DFT results

oxygen vacancy with an added hydrogen atom near the interface of amorphous Al2O3 deposited on β-Ga2O3(-201), 6.0 Å on the β-Ga2O3 side of interface 1
functional: DFT (r2SCAN)
remark: one site in one model; the passivant doesn't stay bonded at the defect; not checked against measurements
Eb(H) at constant q = +2 (vs. free H atom, Eb > 0 means bound): 1.44 eV

In vacancy with added H near the amorphous HfO2/amorphous In2O3 interface, z = 0.8 Å into amorphous In2O3, with z = 0 at interface 1
functional: DFT (r2SCAN)
remark: one site in one model; includes a wider rearrangement of the stack; not checked against measurements
Eb(H) at constant q = +2 (vs. free H atom, Eb > 0 means bound): 4.78 eV
binding energy of H relative to a free H atom (positive if bound), Fermi level at the VBM of amorphous In2O3: 4.78 eV

Se vacancy decorated with H near the amorphous Al2O3/monolayer WSe2 interface, 1.6 Å inside the WSe2 monolayer, measured from interface 1
functional: HSE06+D3(BJ)
remark: one site in one model; includes a wider rearrangement of the stack; not checked against measurements
Eb(H) at constant q = -1 (vs. free H atom, Eb > 0 means bound): 2.79 eV
Eb(H) at constant q = -2 (vs. free H atom, Eb > 0 means bound): 2.65 eV
binding energy of H relative to the free atom (positive = bound), Fermi energy at the conduction band edge of monolayer WSe2: 2.79 eV

near-interface Si vacancy with added H at Si2N2O on Si(001), 3.5 angstroms inside the silicon from interface 1
functional: DFT (r2SCAN)
remark: one site in one model; a nearby site is lower; a lower state of another sort isn't counted; a broken-symmetry spin state; not checked against measurements
Eb(H) at constant q = -1 (vs. free H atom, Eb > 0 means bound): 3.24 eV
H detachment energy to a free atom (electron chemical potential at the Si conduction band bottom, positive if bound): 3.24 eV

O vacancy with added H near the amorphous Al2O3/amorphous InGaZn4O7 interface, z = 0.4 Å into amorphous Al2O3, with z = 0 at interface 2
functional: hybrid DFT (HSE06)
remark: one site in one model; the defect moves or rebonds away from this site; a lower state of another sort isn't counted; an unsure charge correction; a lower structure may be missing; the passivant doesn't stay bonded at the defect; includes a wider rearrangement of the stack; not checked against measurements
binding energy of H relative to a free H atom (positive if bound), Fermi level at the VBM of amorphous InGaZn4O7: 4.84 eV
energy gain on capture of a free H atom (positive if bound), Fermi level at the centre of the a-InGaZn4O7 gap: 3.60 eV
energy required to remove the H atom to a free atom, with the Fermi level at the CBM of amorphous InGaZn4O7: 2.36 eV

an O vacancy with added H near the interface of orthorhombic HfO2(100) on amorphous SiO2, 0.7 Å into the orthorhombic HfO2 from interface 1
functional: hybrid DFT (HSE06)
remark: one site in one model; the defect moves or rebonds away from this site; the passivant doesn't stay bonded at the defect; its depth differs with its charge; not checked against measurements
Eb(H) at constant q = +2 (vs. free H atom, Eb > 0 means bound): -0.09 eV
binding energy (positive if bound) relative to a free H atom (Fermi level at the VBM of orthorhombic HfO2): 5.64 eV
binding energy (positive if bound) relative to a free H atom (Fermi level at mid-gap of orthorhombic HfO2): 2.62 eV

O vacancy with added H near the amorphous HfO2/amorphous InGaZnO4 interface, z = 1.1 Å into amorphous HfO2, with z = 0 at interface 1
functional: DFT (r2SCAN)
remark: one site in one model; the defect moves or rebonds away from this site; a lower state of another sort isn't counted; a lower structure may be missing; the passivant doesn't stay bonded at the defect; its depth differs with its charge; not checked against measurements
Eb(H) at constant q = +2 (vs. free H atom, Eb > 0 means bound): 0.08 eV

N on C's site with added H near the interface of nitrided SiO2 on the polar faces of 4H-SiC, 6.4 Å inside 4H-SiC at interface 1 with nitrided SiO2 (Si face, (0001))
functional: HISS
remark: one site in one model; the passivant doesn't stay bonded at the defect; not checked against measurements
Eb(H) at constant q = +1 (vs. free H atom, Eb > 0 means bound): -0.81 eV

near-interface C_O plus H in an a-Al2O3/a-InGa3Zn2O8 stack, z = 5.9 Å into amorphous InGa3Zn2O8, with z = 0 at interface 1
functional: hybrid DFT (HSE06)
remark: one site in one model; includes a wider rearrangement of the stack; an unsure charge correction; the passivant doesn't stay bonded at the defect; not checked against measurements
Eb(H) at constant q = +4 (vs. free H atom, Eb > 0 means bound): 0.93 eV

N on O's site with added H near the interface of amorphous SiO2 on β-Ga2O3(-201), 3.1 Å into the β-Ga2O3 from interface 1
functional: hybrid DFT (HSE06)
remark: one site in one model; not checked against measurements
Eb(H) at constant q = 0 (vs. free H atom, Eb > 0 means bound): 4.40 eV
binding energy (positive if bound) relative to a free H atom (Fermi level at mid-gap of β-Ga2O3): 3.88 eV
binding energy (positive if bound) relative to a free H atom (Fermi level at the CBM of β-Ga2O3): 1.79 eV